When α-phase Ga2O3 (R-3c) where Ta occupies 1.56% of the Ga sites, dopant density 6.5 × 10²⁰ cm⁻³ (periodic array of neutral dopants, undoped r2SCAN lattice, site symmetry 1, no SOC) is calculated with TASK on r2SCAN geometries (remark: the same calculation in HSE06 missed its lab check; another form is close in energy, and other methods may prefer it; dopant states pin the Fermi level, so the carrier count is an estimate), the Drude effective mass in the c direction of the dopant-free host with the same number of electrons in rigid bands is 0.390 m_e and the optical effective mass normal to c of the undoped host at the same electron density in the rigid-band approximation is 0.372 m_e.
We ran HSE06 on r2SCAN geometries on zinc-doped InAlP2 (P-4m2) containing 6.8×10²⁰ cm⁻³ of substitutional Zn_In (6.25% of that sublattice) (ordered alloy, neutral dopants in a periodic supercell, undoped r2SCAN lattice parameters, without SOC) (remark: this method missed its lab check) and found that its c-axis optical effective mass of the pure host with the Fermi level rigidly shifted to give the same hole density is 0.710 m_e and its rigid-band basal-plane (⊥ c) hole optical mass of the dopant-free host at the same carrier concentration is 0.606 m_e.
We ran r2SCAN on r2SCAN+rVV10 geometries on γ-InSe:Cd (R3m) with 6.25% of In replaced by Cd (1.1 × 10^21 cm^-3) (bulk, neutral dopants in a periodic supercell, site with 3 Se and 1 In neighbors below the layer midplane (along z), pristine r2SCAN+rVV10 lattice constants, 3m site symmetry, SOC neglected) (remark: the same calculation in HSE06 missed its lab check; another form is close in energy, and other methods may prefer it) and found that its c-axis optical effective mass of the pure host with the Fermi level rigidly shifted to give the same hole density is 0.333 m_e and its rigid-band basal-plane (⊥ c) hole optical mass of the dopant-free host at the same carrier concentration is 1.35 m_e.
When Br:CdS in the wurtzite (P6₃mc) structure at [Br] = 5.5×10²⁰ cm⁻³, i.e. 2.78% of the S sites (neutral dopants in a periodic supercell, lattice constants fixed at the undoped r2SCAN+rVV10 values, without SOC) is calculated with HSE06 on r2SCAN geometries (remark: this method missed its lab check), the Drude effective mass in the c direction of the dopant-free host with the same number of electrons in rigid bands is 0.338 m_e and the optical effective mass normal to c of the undoped host at the same electron density in the rigid-band approximation is 0.370 m_e.
When γ-InSe (R3m) with P on 3.12% of the Se sites (5.3×10²⁰ cm⁻³) (bulk layered crystal, periodic array of neutral dopants, site beside 3 In (in its layer's lower half, along z), at the undoped r2SCAN+rVV10 lattice, site symmetry 3m, no spin-orbit coupling) is calculated with LAK on r2SCAN+rVV10 geometries (remark: the same calculation in HSE06 missed its lab check; another form is close in energy, and other methods may prefer it), the c-axis optical effective mass of the pure host with the Fermi level rigidly shifted to give the same hole density is 0.254 m_e and the rigid-band basal-plane (⊥ c) hole optical mass of the dopant-free host at the same carrier concentration is 1.41 m_e.
We ran TASK on r2SCAN geometries on tellurium-doped GaAlAs2 (P-4m2) containing 6.8×10²⁰ cm⁻³ of substitutional Te_As (3.12% of that sublattice) (ordered alloy, neutral dopants in a periodic supercell, undoped r2SCAN lattice parameters, without SOC) (remark: the same calculation in HSE06 missed its lab check) and found that its Drude effective mass in the c direction of the dopant-free host with the same number of electrons in rigid bands is 0.379 m_e and its optical effective mass normal to c of the undoped host at the same electron density in the rigid-band approximation is 0.320 m_e.
We ran LAK on r2SCAN geometries on InN (P63mc) with Se on 6.25% of the N sites (2.0×10²¹ cm⁻³) (periodic array of neutral dopants, at the undoped r2SCAN lattice, no spin-orbit coupling) (remark: the same calculation in HSE06 missed its lab check) and found that its Drude effective mass in the c direction of the dopant-free host with the same number of electrons in rigid bands is 0.532 m_e and its optical effective mass normal to c of the undoped host at the same electron density in the rigid-band approximation is 0.569 m_e.
When Zn2SnO4 (P4122) with Sb on 25% of the Sn sites (3.1×10²¹ cm⁻³) (periodic array of neutral dopants, at the undoped r2SCAN lattice, no spin-orbit coupling) is calculated with TASK on r2SCAN geometries (remark: the same calculation in HSE06 missed its lab check), the Drude effective mass in the c direction of the dopant-free host with the same number of electrons in rigid bands is 0.599 m_e and the optical effective mass normal to c of the undoped host at the same electron density in the rigid-band approximation is 0.630 m_e.